Simulation summary

## HfZrCN (P3m1)
PBEsol results
density of states within about 0.2 eV of the Fermi level: 0.316 states/eV per atom
mean Fermi velocity: 5.115 10⁵ m/s
shear modulus (Hill average): 155.6 GPa
Young's modulus (Hill average): 386.4 GPa
elastic constant C11: 479.0 GPa
elastic constant C12: 153.9 GPa

## zincblende ZnS (F4̄3m)
GW (G0W0 from PBE) results
calculated smallest direct gap: 3.386 eV
observed: band gap 3.8 eV (zincblende, direct)